Within r²SCAN+D4, Sb2S2Te (R-3m) is found to have an atomic volume of 27.0 Å³/atom. Within LAK, Ag2SiS3(100) (Cmc21) (5.7 Å slab) is found to have an E_vac − E_CBM of 3.26 eV. A Cl_O center (site 6 of 8) in TiWHf2O8 (Pm) (1 out of 16) was studied in DFT (r2SCAN), where its cell length a equals 4.828 Å, its unit-cell parameter b equals 3.193 Å, its c-axis lattice parameter equals 9.616 Å, its average distance from the dopant site to its 3 nearest neighbors equals 2.415 Å and its volume change per atom equals 4.559 %. Within DFT-PBEsol, the (100) surface of Co3PtPd2 (C2/m) (5.5 Å film) is found to have an electronic density of states near the Fermi level (within about 0.2 eV) of 1.259 states/eV per atom, a spin polarization ratio near the Fermi energy of -67.98 % and a largest atomic spin magnetic moment of 1.983 μ_B. Within SOGGA, a neutral Zn vacancy in La2Pd5Zn2 (P4/mmm) (36-atom cell, from the pure elements) (remark: doubtful: it includes the strain energy of another functional's geometry) is found to have an energy of formation of 1.51 eV. A neutral He_i center in ZrIBr2 (Cmcm) (supercell size: 32 atoms) was studied in optPBE-vdW (remark: doubtful: the cells may differ in a second way, such as a distortion that only some of them made, so their differences needn't come from the stated change), where its electronic density of states near the Fermi level (within about 0.4 eV) equals 0.661 states/eV per atom. Cd5ZnMg4Se8Te2 (Cm) was studied in DFT-PBEsol, where its hole effective mass mh* harmonically averaged over directions equals 0.410 m₀ and its energy of mixing ΔE_mix (reference states: Mg2Zn3Se4Te and Mg2Cd3Se4Te, both in space group R3m) equals 2.149 meV/atom. Within DFT (r2SCAN), Sn substituting for Ga (site 2 of 3) in La2Rh3CuGa4 (P-4m2) (1 in 16) is found to have a ΔE_sub of 0.27 eV.